Computed values

amorphous SiO2 with 4.1 OH per nm², reaction SiMe2(nBu)(NMe2) → SiC8H21N(H)* (in which the surface's O-H bond parts, with what it took from the surface in brackets; SiMe2(nBu)(NMe2) = butyl(dimethylamino)dimethylsilane), 1.45 nm² cell / HSE06-D3(BJ)//r²SCAN+rVV10 (remark: not checked against measurements; one patch of a glass that a learned potential made; the slab has a lower form) / reaction energy to the adsorbed products, relative to the separated reactants: -1.61 eV
gaseous WCl5(NHMe2)⁻, triplet, anion of: pentachloro(dimethylamine)tungsten / ωB97M-V//ωB97X-D3(BJ) (remark: the singlet is spin-contaminated, so the true gap is probably about twice this) / singlet energy relative to the triplet (without ZPE): 0.33 eV
clean ruthenium (0001) surface, bis(ethylcyclopentadienyl)ruthenium adsorbed on a full inhibitor layer of 1,2-ethanedithiol (bound by ethanedithiol → C2H5S2* + ½ H2; 3.2 per nm²), less one molecule per cell,, supercell area of 1.57 nm² / rev-vdW-DF2//r²SCAN+rVV10 (remark: not checked against measurements) / adsorption energy for molecular (undissociated) adsorption, negative if favourable: -1.07 eV
otherwise H-passivated 4H-SiC(0001), reaction SiHCl3(g) → SiCl3* + H* (dissociative adsorption) at two neighbouring top atoms (bare Si and bare Si), surface supercell of 0.98 nm² / r²SCAN+rVV10 (remark: its electronic state is in doubt) / net Bader charge of the reacting H atom at the saddle point: -0.64 e
gas-phase dissociative electron attachment e⁻ + PMe2(SMe) → PMe2 + SMe⁻ / CCSD(T)//ωB97X-D3(BJ) (remark: not checked against measurements) / thermochemical reaction threshold ΔE(0 K): 1.05 eV
beta-Si3N4, C substitutional on N neighboring a C substitutional on N, charge -1, spin 1/2, on the N site with 3 Si at a mean 1.73 Å and the N site with 3 Si at a mean 1.73 Å, about C3h symmetry, nucleus: N with 3 Si at 1.73 to 1.76 Å, 2.94 Å from the atom with the most spin, mean of 6 alike / r²SCAN on HSE06 geometries (remark: this charge is never the stable one; in a test radical the isotropic part was over 25% off the all-electron value) / isotropic hyperfine parameter A_iso of ¹⁴N: 1.95 MHz / axial part b of the ¹⁴N hyperfine interaction (A∥ = a_iso + 2b): 0.44 MHz
a-InGaZnO4 cooled at a rate of 270 × 10¹² K/s, O atom (bonded to 2 In, 1 Ga and 1 Zn; to 1 In, 1 Ga and 1 Zn without the defect; 3.80 Å from the defect) at interstitial H (charge -1; as H on metal; nearest metals Zn at 1.6 Å, Zn at 1.8 Å, In at 2.7 Å, Zn at 3.2 Å and Zn at 3.6 Å) / r2SCAN meta-GGA (remark: not checked against measurements; a learned potential made the glass; the structure isn't a minimum in HSE06; usually not the lowest form at this charge; without the cell's charged background, about 0.2 eV higher per unit of positive charge; with the core hole its sign may differ) / O 1s BE shift (initial state only) vs. mean O BE of the defect-free film: 0.07 eV / O 1s binding energy shift without final-state effects, relative to the same atom in the absence of the defect: -0.04 eV
aqueous [Co(C6H4N3)(H2O)5]⁺, octahedral, quartet, ligand bound by 1 ring N; ligand, in any protonation state: benzotriazole / ωB97M-V/SMD//B3LYP-D4 with no outer waters / IAO partial charge of Co: 1.42 e / intrinsic atomic orbital charge on the benzotriazole ligand: -0.74 e / mean IAO charge of the aqua ligands: 0.07 e / maximum hydrogen IAO charge: 0.436 e / spin population on Co: 2.79